Calculated properties

* ZrCoGa2 (Cmcm), (001) surface, 9.5 Å film: r²SCAN+rVV10 surface energy per unit area 2.22 J m-2
* Cs2ZnF5 (P4/mmm), neutral V_F (5-fold site), 32-atom supercell, referenced to the pure elements: DFT-LDA energy of formation 0.78 eV
* TiCoSn (Pnma): r²SCAN+rVV10 ΔEf -0.31 eV atom⁻¹
* Cu2ZnAlTe4 (I-42m), S_Te, 1 in every 16 substituted: r²SCAN+D3(BJ)-ATM substitution energy -0.75 eV
* W2ReS4Se2 (Cm): r2SCAN meta-GGA calculated bandgap energy 0.00 eV
* SrMgHfZrSb4 (P-1): PET-OMat-S (machine-learned potential) bulk modulus K 53 GPa
* Mg3Ag2Ga4Al2 (P-3m1), neutral V_Ga (10-fold site), 44-atom supercell, referenced to the pure elements: BEEF-vdW (remark: doubtful: it includes the strain energy of another functional's geometry) energy of formation -0.23 eV
* SrRh2As2 (P21/c), (001) surface, 12.6 Å film: OFR2 calculated bandgap energy 0.00 eV
* Rb2GeCl4Br2 (I4/mmm), S_Cl, 1 in every 16 substituted: HSE06 hybrid DFT (remark: doubtful: it includes the strain energy of another functional's geometry) substitution energy 2.96 eV
* BeY3CrS7 (P63), Br_S (site 2 of 3), 1 in every 14 substituted: DFT (PBEsol) (remark: not the ground state; doubtful: the moment doesn't fit the electron count, so bands are partly filled on this k-mesh) total magnetic moment per cell 6.5 Bohr magnetons, maximum atom-resolved spin moment 2.836 Bohr magnetons
* NbTi5C6 (C2/m): DFT (PBEsol) ΔEf -0.90 eV atom⁻¹
* Co4CN (Fdd2): r2SCAN meta-GGA volume per atom 9.0 Å³/atom
* TiTaNbRu3 (P4mm), (110) slab, 8.6 Å thick layer: HSE03 (remark: doubtful: it includes the strain energy of another functional's geometry) surface energy per unit area 2.60 J m-2
* MoRu4Ni3 (Pmm2), Fe_Ru (next to 4 Mo, 4 Ni and 4 Ru), 1 in every 16 substituted: r2SCAN meta-GGA substitution energy 0.24 eV
* La2Au4AgGa3 (C222), Li_Au (site 2 of 3), 1 in every 12 substituted: r²SCAN+rVV10 DOS near EF (about ±0.4 eV) 0.545 states/eV per atom
* NiAl2 (C2/m): DFT-LDA DOS near EF (about ±0.2 eV) 0.418 states/eV per atom
* Pb4CdTe5 (C2/m), (100) slab, 7.7 Å thick layer: vdW-DF EA 3.92 eV
* HgI2, neutral V_I (site 1 of 3) in a sheet, 24-site supercell, μ_Hg at the Hg-rich limit: MACE-MPA-0 (machine-learned potential) energy of formation 0.46 eV
* Ti3Ga2N (P4132), C substituting for N, 1 in 4: HSE06 hybrid DFT DOS near EF (about ±0.4 eV) 0.556 states/eV per atom
* TaSn2PtSe8 (P3m1), P_Se (site 5 of 8), 1 in every 32 substituted: HSE06 hybrid DFT DOS near EF (about ±0.4 eV) 0.200 states/eV per atom
* Mg4LaY (F-43m), Ag_Mg, 1 in every 32 substituted: r²SCAN+SOC (remark: doubtful: it includes the strain energy of another functional's geometry) substitution energy -0.28 eV
* Ag2HgSnS2Se2 (Fmm2): DFT (PBEsol) calculated HOMO-LUMO energy gap ΔEHL 0.000 eV
* Sr4Zn (Pm-3m), Ga substituting for Zn, 1 in 8: r²SCAN+SOC DOS near EF (about ±0.4 eV) 1.252 states/eV per atom
* YSc2N3 (P21/m): TM calculated HOMO-LUMO energy gap ΔEHL 0.069 eV
* Sc4PtAu3 (Pmmm): DFT (PBEsol) DOS near EF (about ±0.4 eV) 0.772 states/eV per atom
* Sc3Pd2Al3Si (P-62m), (10-10) slab, 18.4 Å thick layer: r2SCAN meta-GGA E_vac − EF 3.51 eV
* antiperovskite MgCo3C, Pb_Mg, 1 in every 8 substituted: r²SCAN+rVV10 (remark: doubtful) DOS near EF (about ±0.4 eV) 0.769 states/eV per atom, total magnetic moment per cell 22.18 Bohr magnetons
* ZrSn2O6 (P-31m), neutral Sn vacancy, 27-atom cell: PBEsol+SOC total magnetic moment per cell 3.999 Bohr magnetons, maximum atom-resolved spin moment 0.405 Bohr magnetons, maximum absolute local orbital moment 0.002 Bohr magnetons
* ScAg2InO4 (P-3m1), (10-10) slab, 5.6 Å thick layer: HSE06 hybrid DFT surface energy per unit area 0.68 J m-2
* Y5Rh2Pd (Fmmm), neutral Rh_i, 32-atom supercell, referenced to the pure elements: r²SCAN+rVV10 energy of formation -0.45 eV
* Li2InSbSe4 (I-4m2): r2SCAN meta-GGA a 5.617 Å, lattice constant c 11.33 Å, theoretical density 5.263 g cm⁻³, mean nearest-neighbor separation 2.782 Å, shortest interatomic distance d_min 2.737 Å
* chalcopyrite CuGaSe2 (I-42d), Hf_Ga, 25% Hf substitution: r2SCAN meta-GGA calculated largest energy gap near the Fermi level 0.730 eV, calculated HOMO-LUMO energy gap ΔEHL 0.000 eV [expt.: undoped CuGaSe2 (chalcopyrite, I-42d): band gap 1.68 eV]